First-principles data

We ran r2SCAN+U with spin-orbit coupling on Mn2Fe2OsF15 (C2/c) and found that its canting angle is 0.04 deg and its weak FM moment per magnetic site is 0.132 μ_B. When monoclinic manganese iron rhenium fluoride Mn<sub>2</sub>FeRe<sub>2</sub>F<sub>15</sub> (Cc, No. 9) is calculated with r2SCAN+U with spin-orbit coupling, the canting angle is 2.66 deg and the weak FM moment per magnetic site is 0.171 μ_B. We ran r2SCAN+U with spin-orbit coupling on Rh2O3(II)-type diiron trioxide and found that its canting angle is 0.03 deg and its weak FM moment per magnetic site is 0.003 μ_B. When FeO3 (C2/m) is calculated with r2SCAN+U with spin-orbit coupling, the canting angle is 1.34 deg and the weak FM moment per magnetic site is 0.112 μ_B.